Computed values

PBE predicts that TiMoPd2Si4 (space group P4/mmm) has a density of states within about 0.4 eV of the Fermi level of 0.497 states/eV per atom.